* Sr4ZrN4 in #2, hole transport: HSE06+SOC 900 K Seebeck coefficient when doped to 1e+18 carriers per cubic centimeter 758 μV/K, 900 K Seebeck coefficient when doped to 1e+19 carriers per cubic centimeter 560 μV/K, 900 K Seebeck coefficient when doped to 1e+20 carriers per cubic centimeter 363 μV/K, 900 K Seebeck coefficient when doped to 1e+21 carriers per cubic centimeter 173 μV/K